[r2SCAN] RbCaI3 [Pm-3m]: density = 3.61 g/cm³, energy above competing phases = 57 meV/atom, cohesive energy = 3.09 eV/atom
[PBEsol] B2 iron monosilicide: density = 6.84 g/cm³, states at Fermi level = 0.23 per eV per atom [lab value: FeSi (P213): density = 6.1 g/cm³ (300 K)]
[r2SCAN] perovskite PrCoO3 [Pnma], no spin: density = 7.56 g/cm³ [lab value: PrCoO3 (perovskite, Pnma): density = 7.575 g/cm³ (from unit-cell volume)]
[r2SCAN+rVV10] RbKLuF5 [C2/m]: density = 4.80 g/cm³, energy above competing phases = 26 meV/atom, cohesive energy = 5.09 eV/atom
[r2SCAN+rVV10] inverse perovskite lithium strontium hydride [Pm-3m]: density = 3.00 g/cm³, energy above competing phases = -27 meV/atom, cohesive energy = 2.75 eV/atom [lab value: density = 2.877 g/cm³ (perovskite, X-ray powder diffraction)]
[r2SCAN+rVV10] HgZn(CN)2I [Cm]: density = 3.74 g/cm³, cohesive energy = 4.01 eV/atom
[r2SCAN+rVV10] Mg2ScTaO6 [P-1]: density = 5.41 g/cm³, energy above competing phases = 42 meV/atom, cohesive energy = 6.62 eV/atom
[r2SCAN+rVV10] Eu2SnBr6 [P-3m1]: density = 5.21 g/cm³, energy above competing phases = 49 meV/atom, cohesive energy = 3.69 eV/atom
[r2SCAN+rVV10] Hf2Cu [I4/mcm]: density = 12.84 g/cm³, energy above competing phases = 62 meV/atom, cohesive energy = 5.93 eV/atom, states at Fermi level = 1.18 per eV per atom
[r2SCAN] LiB2C2 [P-3m1]: density = 2.06 g/cm³, energy above competing phases = 261 meV/atom, cohesive energy = 5.88 eV/atom, states at Fermi level = 0.24 per eV per atom
[r2SCAN] YCuSi [P6_3/mmc]: density = 5.36 g/cm³, states at Fermi level = 0.42 per eV per atom
[r2SCAN] AsP [R3m]: density = 3.33 g/cm³, cohesive energy = 3.07 eV/atom
[r2SCAN] Y3B4F2 [Immm]: density = 4.92 g/cm³, energy above competing phases = 76 meV/atom, cohesive energy = 5.99 eV/atom, states at Fermi level = 0.29 per eV per atom
[r2SCAN] KPtB [Cmce]: density = 6.25 g/cm³, energy above competing phases = 59 meV/atom, cohesive energy = 4.55 eV/atom, states at Fermi level = 0.31 per eV per atom
[r2SCAN] SrAu3Ge [P4/nmm]: density = 11.27 g/cm³, energy above competing phases = -21 meV/atom, cohesive energy = 3.74 eV/atom, states at Fermi level = 0.43 per eV per atom
[r2SCAN] ZrAlGe [I4/mmm]: density = 5.91 g/cm³, cohesive energy = 4.95 eV/atom, states at Fermi level = 0.434 per eV per atom
[r2SCAN+rVV10] tetragonal thallium indium telluride: density = 7.27 g/cm³, energy above competing phases = -83 meV/atom, cohesive energy = 2.98 eV/atom
[r2SCAN] isoferroplatinum (FePt3): density = 18.17 g/cm³, energy above competing phases = -32 meV/atom, cohesive energy = 5.73 eV/atom, states at Fermi level = 0.73 per eV per atom [lab value: density = 18.41 g/cm³ (isoferroplatinum, calculated from X-ray cell)]
[r2SCAN] TaP (tantalum monophosphide) [P6_3/mmc]: density = 11.22 g/cm³, energy above competing phases = 104 meV/atom, cohesive energy = 6.60 eV/atom, states at Fermi level = 0.40 per eV per atom [lab value: TaP (NbAs type, I41md): density = 10.9 g/cm³]
[r2SCAN+rVV10] RbFeS2 [Immm]: density = 3.29 g/cm³, energy above competing phases = 8 meV/atom, cohesive energy = 4.02 eV/atom [lab value: RbFeS2 (C2/c): density = 3.21 g/cm³ (X-ray density, X-ray diffraction)]
[r2SCAN] LiCN (lithium cyanide) [Pnma]: density = 1.04 g/cm³, energy above competing phases = 308 meV/atom, cohesive energy = 4.99 eV/atom [lab value: density = 1.075 g/cm³ (298 K)]
[r2SCAN+rVV10] Zn3TeO6 [R3]: density = 6.56 g/cm³, energy above competing phases = 20 meV/atom, cohesive energy = 3.97 eV/atom
[HSE06] MgSbO(BO3) [Pnma]: density = 3.98 g/cm³
[PBE] La2SnTe [R-3m]: density = 6.16 g/cm³, energy above competing phases = 1 meV/atom, cohesive energy = 4.71 eV/atom, states at Fermi level = 0.26 per eV per atom